First-principles data

tetragonal Cs48CrAg15Te16 (I4mm, #107) by r²SCAN -> mass density 3.88 g/cm3, ΔE vs. competing phases 82 meV per atom, atomisation energy per atom 2.11 eV per atom
trigonal NiBTe3 (P-3, #147), non-spin-polarized by r²SCAN+rVV10 -> mass density 6.72 g/cm3, atomisation energy per atom 3.84 eV per atom, density of states at the Fermi level 0.278 per eV per atom
orthorhombic CaW4As4 (Cmmm, #65), non-spin-polarized by r²SCAN -> mass density 10.37 g/cm3, atomisation energy per atom 5.11 eV per atom, density of states at the Fermi level 0.722 per eV per atom
RbTlFeCrVO5(PO4) (C2/m) by r²SCAN -> mass density 4.69 g/cm3, ΔE vs. competing phases 24 meV per atom, atomisation energy per atom 5.18 eV per atom
LuGaO (R-3m) by r²SCAN -> mass density 8.54 g/cm3, ΔE vs. competing phases 149 meV per atom, atomisation energy per atom 5.56 eV per atom, density of states at the Fermi level 0.31 per eV per atom
tetragonal LuFe4P2 (P4_2/mnm, #136) by r²SCAN -> mass density 8.10 g/cm3, ΔE vs. competing phases 34 meV per atom, atomisation energy per atom 4.88 eV per atom, density of states at the Fermi level 0.54 per eV per atom
monoclinic NiTi2V2N3 (P2_1/m, #11) by r²SCAN -> mass density 6.20 g/cm3, ΔE vs. competing phases 59 meV per atom, atomisation energy per atom 6.05 eV per atom, density of states at the Fermi level 0.50 per eV per atom
tetragonal MnFeN2 (I-42d, #122) by r²SCAN -> mass density 5.35 g/cm3, atomisation energy per atom 4.69 eV per atom, density of states at the Fermi level 0.342 per eV per atom
orthorhombic LaInGa2O6 (Ibca, #73) by r²SCAN -> mass density 6.40 g/cm3, ΔE vs. competing phases 46 meV per atom, atomisation energy per atom 5.34 eV per atom
trigonal InAlSe2S (P3m1, #156) by r²SCAN+rVV10 -> mass density 4.56 g/cm3, ΔE vs. competing phases 80 meV per atom, atomisation energy per atom 3.82 eV per atom
cubic MnCu4Sn (F-43m, #216) by r²SCAN -> mass density 8.56 g/cm3, ΔE vs. competing phases 5 meV per atom, atomisation energy per atom 3.72 eV per atom, density of states at the Fermi level 0.15 per eV per atom
MoCrP2 (P-6m2), no spin by r²SCAN -> mass density 6.55 g/cm3, atomisation energy per atom 4.51 eV per atom, density of states at the Fermi level 0.476 per eV per atom
orthorhombic GaSnO2 (Pna2_1, #33) by r²SCAN+rVV10 -> mass density 5.95 g/cm3, ΔE vs. competing phases 255 meV per atom, atomisation energy per atom 4.50 eV per atom
tetragonal HfZnSi2 (P4_2/mmc, #131) by r²SCAN -> mass density 8.03 g/cm3, ΔE vs. competing phases 202 meV per atom, atomisation energy per atom 4.52 eV per atom, density of states at the Fermi level 0.39 per eV per atom
orthorhombic W4CrFePtCu (Pbcm, #57) by r²SCAN -> mass density 15.59 g/cm3, ΔE vs. competing phases 135 meV per atom, atomisation energy per atom 6.19 eV per atom, density of states at the Fermi level 0.56 per eV per atom
monoclinic Ga7B3 (C2/m, #12) by r²SCAN -> mass density 5.17 g/cm3, ΔE vs. competing phases 78 meV per atom, atomisation energy per atom 3.77 eV per atom, density of states at the Fermi level 0.16 per eV per atom